| Compound | Symmetry | Theory | Volume [Å³ per atom] |
|---|---|---|---|
| Mo2Nb3N5 | P-6m2 | PBEsol | 10 |